| Formula | Space group | System | Theory | Calculated minimum direct energy gap [eV] |
|---|---|---|---|---|
| C34H28N4 | C2/m | at 1.5 GPa | r2SCAN+D3(BJ)-ATM | 1.037 |